Calculated properties

acetic acid adsorbed on fluorinated α-Al2O3(0001), with 15.3 bridging F per nm², molecularly adsorbed at 0.73 per nm²
functional: r2SCAN+rVV10
net Bader charge of the adsorbate: 0.01 e
adsorption-induced vacuum level shift: -0.07 eV

SiH2(NMe2)2 adsorbed on bare Ru(0001), molecularly adsorbed at 0.99 per nm²
functional: r2SCAN+rVV10
remark: at best metastable, as a reacted form is lower in r2SCAN+rVV10
net Bader charge of the adsorbate: 0.12 e
ΔWF on adsorption: -1.12 eV

TiCl on the Si-terminated (111) surface of C54-phase TiSi₂
functional: rev-vdW-DF2
net Bader charge of the adsorbate: 0.70 e
work function shift on adsorption at 1 adsorbate per 1.36 nm²: 0.37 eV
largest harmonic frequency of the adsorbed species: 429 cm^-1

CH₃CH(CH₂)NCHCNC(CH₂)CH₂ on Ni-terminated δ-Ni₂Si(100), axes b < a < c
functional: rev-vdW-DF2
net Bader charge of the adsorbate: -1.33 e
work function shift on adsorption at 1 adsorbate per 1.57 nm²: -0.59 eV
largest harmonic frequency of the adsorbed species: 3108 cm^-1